{"compound": "PdHg", "space_group": "P-43m", "system": "nonmagnetic calculation", "method": "DFT-r2SCAN", "ΔEf [eV per atom]": -0.08, "experiment": "PdHg (P4/mmm): formation enthalpy = -11.3 kcal/mol"}
{"compound": "Cu3MnS4", "space_group": "P-43m", "method": "DFT-r2SCAN", "mass density [g/cm³]": 3.94, "E_hull (compound itself excluded from the hull) [meV per atom]": 38, "cohesive energy per atom [eV per atom]": 3.80}
{"compound": "La4AsP2", "space_group": "Cmc21", "method": "DFT-r2SCAN", "maximum local moment m_max [μ_B]": 0.09, "net magnetization [T]": 0.04, "magnitude of the spin polarisation of the Fermi-level density of states [%]": 6, "energy gain of the FM state over the most stable alternative spin configuration [meV per magnetic atom]": 18}
{"compound": "AgAlS2 (silver aluminum sulfide)", "space_group": "P3m1", "method": "DFT-r2SCAN", "ΔEf [eV per atom]": -0.84}
{"compound": "Ba3La2Sb2Se3", "space_group": "R3m", "method": "r2SCAN+rVV10", "magnetic moment [μB/atom]": 0.00}
{"compound": "Li13Si3", "space_group": "P2/m", "method": "DFT-PBE", "magnetic moment [μB/atom]": 0.00}
{"compound": "Ga2O (gallium suboxide)", "space_group": "P-3m1", "method": "r2SCANh", "mass density [g/cm³]": 5.47, "experiment": "Ga2O (phase not stated): density = 4.77 g/cm³"}
{"compound": "CoNiAl2", "space_group": "P4/mmm", "method": "DFT-r2SCAN", "magnetic moment [μB/atom]": 0.18}
{"compound": "CeWC2", "space_group": "Pnma", "method": "DFT-r2SCAN", "compression modulus [GPa]": 221}
{"compound": "CoFeF6", "space_group": "P2/m", "method": "r2SCAN+U", "energy of antiparallel relative to parallel spins with identical cell and atomic positions [meV per magnetic atom]": -211.9, "change in the magnetic energy difference (antiparallel minus parallel) per 1% volume increase [meV per magnetic atom]": 5.13, "volume change on going from antiparallel to parallel spin order [%]": 1.22, "ratio of magnetic moment magnitudes, parallel to antiparallel spin order": 1.02}
{"compound": "InSnCl3", "space_group": "P63mc", "method": "DFT-r2SCAN", "V/N [A^3/atom]": 49.3}
{"compound": "Mn2CrI3Br4", "space_group": "C2/m", "method": "r2SCAN+rVV10", "V/N [A^3/atom]": 31.6}
{"compound": "1T''-niobium ditelluride", "method": "r2SCAN+rVV10", "magnetic moment [μB/atom]": 0.00}
{"compound": "NiTeO4", "space_group": "P21/c", "method": "a test of r2SCAN+U+rVV10's magnetic order (no splitting calculated)", "average altermagnetic spin splitting (HSE06) [eV]": 0.000}
{"compound": "HBO2 (metaboric acid)", "space_group": "P212121", "method": "GW (G0W0 from r2SCAN)", "computed energy gap [eV]": 10.50}
{"compound": "Co4Ni", "space_group": "R-3m", "method": "DFT-r2SCAN", "mass density [g/cm³]": 8.91, "E_hull (compound itself excluded from the hull) [meV per atom]": 39, "cohesive energy per atom [eV per atom]": 4.69, "DOS(EF) [per eV per atom]": 0.88}
{"compound": "PrMg5Pt2", "space_group": "Immm", "method": "DFT-r2SCAN", "V/N [A^3/atom]": 21.5}
{"compound": "Gd2NF2", "space_group": "P-3m1", "method": "DFT-r2SCAN", "mass density [g/cm³]": 8.29, "E_hull (compound itself excluded from the hull) [meV per atom]": 77, "cohesive energy per atom [eV per atom]": 5.91, "DOS(EF) [per eV per atom]": 0.34}
{"compound": "Lu3NiAl3Ge2", "space_group": "P-62m", "method": "DFT-r2SCAN", "V/N [A^3/atom]": 18.1}
{"compound": "Mn3NiZnGa", "space_group": "P3m1", "method": "DFT-r2SCAN", "ΔEf [eV per atom]": -0.20}
{"compound": "Cs2CdIBr3", "space_group": "I4mm", "method": "r2SCAN+rVV10", "magnetic moment [μB/atom]": 0.00}
{"compound": "Cr4GeS8", "space_group": "F-43m", "method": "DFT-r2SCAN", "maximum local moment m_max [μ_B]": 2.71, "net magnetization [T]": 0.00, "energy gain of the FM state over the most stable alternative spin configuration [meV per magnetic atom]": -11}
{"compound": "Cu(OH)F (copper hydroxyfluoride)", "space_group": "Cc", "method": "r2SCAN+rVV10", "computed direct band gap [eV]": 0.93}
{"compound": "AuGa2Te4", "space_group": "I4/m", "method": "DFT-r2SCAN", "V/N [A^3/atom]": 30.6}